Calculated properties

At the DFT (r2SCAN) level, near-interfacial V_O in an amorphous ZrO2/Al2O3 bilayer, both layers amorphous (3.0 Å deep in the a-Al2O3 layer measured from interface 1, bonded to 3 Al) (remark: one site in one model; the glass itself may hold the carrier; not converged with the cell's size; a lower structure may be missing; the same calculation in HSE06 missed its lab check) shows a +2/0 CTL referenced to the VBM of amorphous ZrO2 of 3.55 eV.